| Compound | Case | Method | Remark | Shift of the onset of the O K-edge absorption (relative to the same atom without the defect) [eV] | Shift of the centroid of the O K-edge absorption (relative to the same atom without the defect) [eV] |
|---|---|---|---|---|---|
| amorphous InGaZnO4 quenched at 270 K/ps | O atom (neighbours Ga at 1.86 Å (which has 5 O), Ga at 1.87 Å (3 O), Zn at 1.95 Å (5 O); 3.23 Å from the defect) at an O vacancy (charge 0; the missing O was bonded to 1 In, 2 Ga and 1 Zn; nearest metals Ga at 1.5 Å, Zn at 1.7 Å, Ga at 2.4 Å, In at 2.5 Å and In at 3.5 Å) | r2SCAN with a full core hole | such values missed their lab check; a learned potential made the glass | -0.42 | 0.06 |
| amorphous In-Zn oxide (In:Zn = 1:1) | O atom (of a hydroxyl; neighbours Zn at 2.08 Å (which has 4 O), Zn at 2.08 Å (4 O), Zn at 2.23 Å (4 O); H at 0.971 Å; 0.97 Å from the defect) at interstitial H (charge +1; as a hydroxyl; nearest metals Zn at 2.5 Å, Zn at 2.6 Å, Zn at 2.6 Å, Zn at 2.7 Å and Zn at 2.7 Å) | r2SCAN with a full core hole | such values missed their lab check; a learned potential made the glass; the structure isn't a minimum in HSE06; includes a lasting rearrangement of the glass | 2.02 | 0.75 |
| amorphous In-Ga-Zn-O (In:Ga:Zn = 3:1:2) | O atom (neighbours Ga at 1.88 Å (which has 3 O), Zn at 1.96 Å (4 O), In at 2.24 Å (5 O), Zn at 2.31 Å (4 O); 2.24 Å from the defect) at an O vacancy (charge 0; the missing O was bonded to 2 In, 1 Ga and 1 Zn; nearest metals Ga at 1.5 Å, In at 1.9 Å, Zn at 2.0 Å, In at 2.6 Å and Ga at 3.0 Å) | r2SCAN with half a core hole | such values missed their lab check; a learned potential made the glass | -0.43 | -0.55 |